Computed values

PET-OMat-S (machine-learned potential) run on HfZrSi [P6₃/mmc] finished: lowest optical phonon at the zone centre (negative if imaginary) = 63.51 cm⁻¹
PBEsol+U run on HfZrRh2As2 [P-4m2] finished: lowest optical phonon at the zone centre (negative if imaginary) = 128.7 cm⁻¹
SevenNet-0 (machine-learned potential) run on Co₂FeAl [Fm3̄m], biaxially strained by -3% in the (001) plane finished: lowest optical phonon at the zone centre (negative if imaginary) = 178.2 cm⁻¹
PBEsol run on ordered In₁.₅Al₀.₅AsBi [P3m1] finished: lowest optical phonon at the zone centre (negative if imaginary) = 16.08 cm⁻¹
r2SCAN run on LiSr₂CuO₄ [P4/mmm] finished: lowest optical phonon at the zone centre (negative if imaginary) = 113.4 cm⁻¹
SevenNet-0 (machine-learned potential) run on ordered In₀.₂₅Ga₀.₅Al₀.₂₅P [I4̄2m] finished: lowest optical phonon at the zone centre (negative if imaginary) = 88.05 cm⁻¹
Stillinger-Weber (force field) run on Cd₆S₅Se [C222] finished: lowest optical phonon at the zone centre (negative if imaginary) = 100.8 cm⁻¹
SevenNet-l3i5 (machine-learned potential) run on W₃Ge₂Si₄ [C222] finished: lowest optical phonon at the zone centre (negative if imaginary) = 78.96 cm⁻¹
HSE06 run on CsRb3Te2 [P-4m2] finished: lowest optical phonon at the zone centre (negative if imaginary) = 41.62 cm⁻¹
r2SCAN run on ordered Cd₀.₇₅Hg₀.₂₅Te [P4̄3m] finished: lowest optical phonon at the zone centre (negative if imaginary) = 24.13 cm⁻¹, mean lattice thermal conductivity at 300 K = 1.900 W/(m K), mean lattice thermal conductivity at 300 K with a single isotope of each element = 1.911 W/(m K)
HISS run on MgCaTe₂ [P4/mmm] finished: lowest optical phonon at the zone centre (negative if imaginary) = 46.83 cm⁻¹
r2SCAN+D3(BJ)-ATM run on CsSrH2F [P4/mmm], at 0.5 GPa finished: lowest optical phonon at the zone centre (negative if imaginary) = 51.03 cm⁻¹, mean electronic relative permittivity = 2.784, long-wavelength refractive index (mean over directions) = 1.668, birefringence (extraordinary less ordinary index) = -0.008
PET-MAD-S 1.6 (machine-learned potential) run on LaPt₃P [P4mm] finished: lowest optical phonon at the zone centre (negative if imaginary) = 72.66 cm⁻¹
HSE06 run on tungstic oxide [Pbcn], +0.5% uniaxial deformation along [100] finished: lowest optical phonon at the zone centre (negative if imaginary) = 37.87 cm⁻¹
HSE06 run on PtAu₅ [Cmmm], (100) plane strained biaxially by -3.6%, remaining dimensions unchanged finished: lowest optical phonon at the zone centre (negative if imaginary) = 82.04 cm⁻¹
LDA run on NbSnS₂Se₂ [P6̄m2], at 2 GPa finished: lowest optical phonon at the zone centre (negative if imaginary) = 45.56 cm⁻¹